DFT results

| Formula | System | Functional | Remark | Result |
|---|---|---|---|---|
| Si_Al in RuAl(110) (top surface layer, Al/Ru-terminated) | - | RPBE on rescaled rev-vdW-DF2 geometries | the same calculation in rev-vdW-DF2 missed its lab check on pure metals | E_sub (Si replacing Al, solid Si and Al as references) -0.45 eV; E_seg (vs. equivalent site 4.2 Å deep, negative when this site is preferred) -0.09 eV |
| single nickel solute atom on a substitutional site 3.7 Å below the (110) surface of copper | - | r2SCAN+rVV10 on rescaled rev-vdW-DF2 geometries | the same calculation in rev-vdW-DF2 missed its lab check on pure metals | formation energy of substitutional Ni with respect to elemental solid Cu and ferromagnetic bulk Ni 0.01 eV |
| tetragonal MoSi2(112) slab with one atom of its terminating Si plane replaced by Br | Br moves off-site on relaxation | RPBE on rescaled rev-vdW-DF2 geometries | the same calculation in rev-vdW-DF2 missed its lab check on pure metals; metastable, as the impurity lies lower away from the site | Br-for-Si substitutional energy with μ(Br) = E(HBr, gas) − ½E(H2, gas) and μ(Si) = E(solid Si) per atom 0.01 eV; E_seg (vs. equivalent site 4.4 Å deep, negative when this site is preferred) -4.30 eV |
| H substituting for one Al atom at a depth of 4.2 Å in Al/Ni-terminated NiAl(110) | H sits at the side of the vacancy, whose formation is included | BEEF-vdW on rescaled rev-vdW-DF2 geometries | the same calculation in rev-vdW-DF2 missed its lab check on pure metals | substitution energy (H taken from gaseous ½ H2, Al returned to solid Al) 2.75 eV |
| Hf substituting for one Ru atom 2.3 Å beneath the stepped Ru(10-15) surface | - | RPBE on rescaled rev-vdW-DF2 geometries | the same calculation in rev-vdW-DF2 missed its lab check on pure metals | E_sub (Hf replacing Ru, solid Hf and Ru as references) -1.07 eV; E_seg (vs. equivalent site 3.9 Å deep, negative when this site is preferred) -0.21 eV |
| Zn_Si in ScSi(010) (Sc-terminated, site depth 2.1 Å) | axes c < a < b | RPBE on rescaled rev-vdW-DF2 geometries | the same calculation in rev-vdW-DF2 missed its lab check on pure metals; run without spin, though it may be magnetic | E_sub (Zn replacing Si, solid Zn and Si as references) 0.86 eV |
| single F_Al defect 2.3 Å beneath the Al-terminated (001) surface of θ-CuAl2 | F moves off-site on relaxation | r2SCAN+rVV10 on rescaled rev-vdW-DF2 geometries | the same calculation in rev-vdW-DF2 missed its lab check on pure metals | F-for-Al substitutional energy with μ(F) = E(HF, gas) − ½E(H2, gas) and μ(Al) = E(solid Al) per atom 0.23 eV; E_seg (vs. equivalent site 4.7 Å deep, negative when this site is preferred) 0.00 eV |
| Ti substituting for one Rh atom 4.5 Å beneath the stepped Rh(211) surface | - | BEEF-vdW on rescaled rev-vdW-DF2 geometries | the same calculation in rev-vdW-DF2 missed its lab check on pure metals | E_sub (Ti replacing Rh, solid Ti and Rh as references) -2.21 eV |
| one W-for-Al substitution 1.1 Å deep in Al3Ta(110) with Al termination | - | rev-vdW-DF2 | this method missed its lab check on pure metals | E_sub (W replacing Al, solid W and Al as references) 1.37 eV; E_seg (vs. equivalent site 4.0 Å deep, negative when this site is preferred) -0.23 eV |
| Ti_Si in NiSi(111) (Ni/Si-terminated, site depth 0.3 Å) | Ti relaxes to an off-site position, axes chosen so that b < a < c | r2SCAN+rVV10 on rescaled rev-vdW-DF2 geometries | the same calculation in rev-vdW-DF2 missed its lab check on pure metals | E_sub (Ti replacing Si, solid Ti and Si as references) -0.05 eV; E_seg (vs. equivalent site 4.9 Å deep, negative when this site is preferred) -0.57 eV |
| Ge_Co in FM Co(0001) (site depth 1.9 Å) | - | RPBE on rescaled rev-vdW-DF2 geometries | the same calculation in rev-vdW-DF2 missed its lab check on pure metals | incorporation energy of Ge in place of Co with respect to crystalline Ge and ferromagnetic crystalline Co 0.05 eV; E_seg (vs. equivalent site 4.0 Å deep, negative when this site is preferred) 0.20 eV |
| single oxygen solute atom on a substitutional site 4.4 Å below the (110) surface of tungsten | O moves off-site on relaxation | rev-vdW-DF2 | this method missed its lab check on pure metals | substitutional formation energy E_f (μ_O from gaseous H2O minus H2, μ_W from bulk solid W) 3.07 eV |
| As in place of one Si atom 0.3 Å below the Si-terminated C49-TiSi2(021) surface | axes a < c < b | rev-vdW-DF2 | this method missed its lab check on pure metals; the real surface would probably be partly covered by its own adatoms | substitutional impurity formation energy (μ_As set by gaseous AsH3 minus 3/2 H2, μ_Si by bulk solid Si) -1.75 eV; E_seg (vs. equivalent site 5.1 Å deep, negative when this site is preferred) -1.21 eV |
| one Ti-for-Si substitution 4.5 Å deep in CoSi2(111) with Si termination | - | BEEF-vdW on rescaled rev-vdW-DF2 geometries | the same calculation in rev-vdW-DF2 missed its lab check on pure metals; the thin clean slab is slightly more stable with its upper planes slid | E_sub (Ti replacing Si, solid Ti and Si as references) -0.13 eV; E_seg (vs. equivalent site 6.1 Å deep, negative when this site is preferred) 0.03 eV |
| Ru in place of one Mo atom 4.4 Å below the Mo(110) surface | - | BEEF-vdW on rescaled rev-vdW-DF2 geometries | the same calculation in rev-vdW-DF2 missed its lab check on pure metals | E_sub (Ru replacing Mo, solid Ru and Mo as references) 0.58 eV |
| In in place of one Rh atom 0.2 Å below the Al/Rh-terminated RhAl(110) surface | In relaxes off the site | r2SCAN+rVV10 on rescaled rev-vdW-DF2 geometries | the same calculation in rev-vdW-DF2 missed its lab check on pure metals | substitutional impurity formation energy (μ_In set by gaseous InH3 minus 3/2 H2, μ_Rh by bulk solid Rh) -1.08 eV; E_seg (vs. equivalent site 4.3 Å deep, negative when this site is preferred) -3.13 eV |
| Al substituting for one Ir atom 0.7 Å beneath the stepped Ir(211) surface | - | r2SCAN+rVV10 on rescaled rev-vdW-DF2 geometries | the same calculation in rev-vdW-DF2 missed its lab check on pure metals | E_sub (Al replacing Ir, solid Al and Ir as references) -2.25 eV; E_seg (vs. equivalent site 4.6 Å deep, negative when this site is preferred) -0.81 eV |
| B in place of one Co atom 0.9 Å below the Co/Si-terminated CoSi(100) surface | B relaxes off the site | RPBE on rescaled rev-vdW-DF2 geometries | the same calculation in rev-vdW-DF2 missed its lab check on pure metals; the clean slab may be magnetic | energy to replace one cobalt atom with boron, referred to gaseous BH3 less 3/2 H2 and to ferromagnetic solid cobalt 1.53 eV |
| Pt in place of one Si atom 4.5 Å below the Si-terminated IrSi(011) surface | axes b < a < c | r2SCAN+rVV10 on rescaled rev-vdW-DF2 geometries | the same calculation in rev-vdW-DF2 missed its lab check on pure metals; a whole plane shifted sideways, so it may depend on the slab's size | E_sub (Pt replacing Si, solid Pt and Si as references) 3.23 eV |
| Ti substituting for one W atom at a depth of 5.1 Å in Si-terminated tetragonal WSi2(112) | - | r2SCAN+rVV10 on rescaled rev-vdW-DF2 geometries | the same calculation in rev-vdW-DF2 missed its lab check on pure metals | E_sub (Ti replacing W, solid Ti and W as references) -0.23 eV |
| Ta substituting for one Si atom in the outermost atomic layer of Si-terminated NbSi2(10-12) | - | BEEF-vdW on rescaled rev-vdW-DF2 geometries | the same calculation in rev-vdW-DF2 missed its lab check on pure metals | E_sub (Ta replacing Si, solid Ta and Si as references) 2.17 eV; E_seg (vs. equivalent site 4.1 Å deep, negative when this site is preferred) 0.36 eV |
| one P-for-Si substitution 1.9 Å deep in PtSi(011) with Si termination | c > a > b cell setting | rev-vdW-DF2 | this method missed its lab check on pure metals | substitutional impurity formation energy (μ_P set by gaseous PH3 minus 3/2 H2, μ_Si by bulk solid Si) 0.48 eV; E_seg (vs. equivalent site 5.1 Å deep, negative when this site is preferred) -0.17 eV |
| P_Ti in TiSi(210) (Si/Ti-terminated, site depth 0.4 Å) | axes b < c < a | RPBE on rescaled rev-vdW-DF2 geometries | the same calculation in rev-vdW-DF2 missed its lab check on pure metals | substitutional impurity formation energy (μ_P set by gaseous PH3 minus 3/2 H2, μ_Ti by bulk solid Ti) 1.93 eV; E_seg (vs. equivalent site 5.1 Å deep, negative when this site is preferred) -1.66 eV |
| Mg in place of one Ir atom 2.3 Å below the Al/Ir-terminated IrAl(110) surface | - | r2SCAN+rVV10 on rescaled rev-vdW-DF2 geometries | the same calculation in rev-vdW-DF2 missed its lab check on pure metals | E_sub (Mg replacing Ir, solid Mg and Ir as references) 1.32 eV; E_seg (vs. equivalent site 4.4 Å deep, negative when this site is preferred) -0.72 eV |